## surface reaction Al(CH₃)₃_ads → Al(CH₃)₂_ads + CH₃_ads over Rh(100)
rev-vdW-DF2 results
remark: it probably has a faster way to split
Al-C bond length in the transition state (breaking bond): 2.79 Å
imaginary frequency of the transition state (magnitude, rigid slab): 53 cm^-1
net atomic Bader charges summed over the adsorbate in the transition state: 0.77 e

## reaction Al(C2H5)(EtCp)* → Al(EtCp)* + C2H5* on Al-terminated NiAl(100)
rev-vdW-DF2 results
remark: the saddle is mainly another motion than the bond's breaking
Al-C bond length in the transition state (breaking bond): 3.46 Å
imaginary frequency of the transition state (magnitude, rigid slab): 40 cm^-1
net atomic Bader charges summed over the adsorbate in the transition state: -3.35 e
ZPE difference between transition state and initial state: -0.04 eV

## Al(C₂H₅)₃* → Al(C₂H₅)₂* + C₂H₅* on Al-terminated θ-CuAl₂(001) with 6.2 preadsorbed I atoms per nm², A = 1.46 nm²
rev-vdW-DF2 results
Al-C bond length in the transition state (breaking bond): 3.06 Å
imaginary frequency of the transition state (magnitude, rigid slab): 23 cm^-1
net atomic Bader charges summed over the adsorbate in the transition state: -0.01 e
ZPE difference between transition state and initial state: 0.04 eV